First-principles data

crystal  space group  system  method  result
TaMoN2  Pmma, orthorhombic  -  TM  calculated band gap 0.00 eV
hafnium silicon selenide  P4/nmm, tetragonal  (100)-plane biaxial strain: +2%  PET-OMat-S (machine-learned potential)  lowest optical phonon at the zone centre (negative if imaginary) 79.45 cm⁻¹